Simulation summary

[hybrid DFT (HSE06)] In2AlPSbAs (space group Pm): calculated E_gap = 0.5 eV